Computed values

With ωB97M-V//ωB97X-D3(BJ), we obtain for cleavage of free TiCl(NH$_{2}$)$_{3}$⁺ into Ti(NH$_{2}$)$_{3}$ and Cl with the charge retained on the Cl fragment (remark: not checked against measurements) an energy change on dissociation at 0 K of 8.67 eV.

With transition-state theory on rev-vdW-DF2//r²SCAN+rVV10, we obtain for the reaction Ru(CO)3(dmbd·H)* + H2 → RuH(CO)3(dmbd·H)* + H* (with that H on an atom that held the fragment) on methylated amorphous SiO2 (a model of SiOCH), with 2.8 Si-CH3 and 1.4 OH per nm², carrying the product of O-H* + Ru(dmbd)(CO)3 → O-Ru(CO)3(dmbd·H)* (1.45 nm² cell, gas at 10 Pa) (remark: not checked against measurements; one patch of a glass that a learned potential made; the product can fall back, so it assumes a further step that takes 1 s; the slab may have a lower form; with estimated vibrations) a log10 of the site-normalised net rate (s⁻¹) at 150 °C, parallel reactions not considered of -16.9, a log10 of the site-normalised net rate (s⁻¹) at 250 °C, parallel reactions not considered of -15.6, a log10 of the site-normalised net rate (s⁻¹) at 350 °C, parallel reactions not considered of -14.8 and a log10 of the site-normalised net rate (s⁻¹) at 450 °C, parallel reactions not considered of -14.2.

Calculations on the reaction MoH2Cp2* + H* → MoHCp2* + H2* on Mo(110) precovered with 4.6 H per nm² (1.75 nm² cell) with r²SCAN+rVV10//rev-vdW-DF2 (remark: the same calculation in rev-vdW-DF2 missed its lab check on clean surfaces' barriers; only an estimate, as no saddle converged; the clean surface's value is doubtful; the clean surface's cell may differ in width) yield an E$_{TS}$(covered) − E$_{TS}$(clean), both relative to the gas phase of -0.93 eV.

With r²SCAN+rVV10, we obtain for the reaction Si-N + H2S → Si-SH + H-N of one molecule with one Si-N bond in hydrogenated amorphous silicon nitride (SiN:H) with 20% H (modelled as Si44N62H26) (at one 1.77 Å bond picked as typical, with the attacked Si bonded to 1 H and 3 N, and the leaving N to 3 Si at angles of 106° and 126° to the bond) (remark: the glass is a bond-switching model; other bonds change too; the highest of 2 saddles; rough, as the saddle's unstable mode wasn't resolved; a higher saddle may lie on the way) a ZPE correction to the TS energy (relative to the gas-phase molecule and the empty glass) of 0.10 eV.

Calculations on the wet-etch step in which aqueous HF$_{2}$⁻ breaks the Ge-Si bond of the SiGe cluster model Ge(SiH$_{3}$)$_{2}$F-SiH$_{3}$ (3 further explicit waters, etchant at 1 mol/L, direct path with no adduct) with PBE0-D3(BJ)/SMD//B3LYP-D4 (remark: this method missed its lab check) yield a G(reactant complex) − G(separated reactants) at 25 °C of 21.1 kJ/mol, a Gibbs energy of the transition state relative to the separated reactants (Ge-F forms, Si-F forms, Ge-Si breaks and H transfer, 25 °C) of 154.3 kJ/mol and a ΔG$_{PC}$ relative to isolated reactants (T = 25 °C) of 13.2 kJ/mol.

With r²SCAN+rVV10, we obtain for Cl2 adsorbed on bare Cu(111) (coverage 1.14 per nm², reacted: split into 2 × Cl (on Cu), 1 Cl-Cl bond opened) a net Bader charge of the original adsorbate species of -1.08 e and a work function change upon adsorption of 0.15 eV.

With r²SCAN ΔSCF on HSE06 geometries, we obtain for the mean line of the regular Hf atoms inside the amorphous HfO2 in a stack of amorphous HfO$_{2}$ on an amorphous InGaZnO$_{4}$ substrate (remark: one small model of the interface) a Hf 4f core-level shift vs. HfF$_{4}$ gas (solid BE from the a-InGaZnO$_{4}$ VBM, gas BE from the vacuum level) of -10.92 eV.

With rev-vdW-DF2, we obtain for an ordered monolayer of the carboxylic acid C9H18O2 (R-COOH → RCOO* + H*, R = octyl, H* on a surface anion) on bare monoclinic HfO2(001) (3.79 molecules per nm², 1 per cell) (remark: this kind of calculation missed its lab check; such changes were mostly too negative; includes a rearrangement of the surface) a work function shift ΔΦ on coating (vacuum-level step, excluding band bending) of -1.94 eV.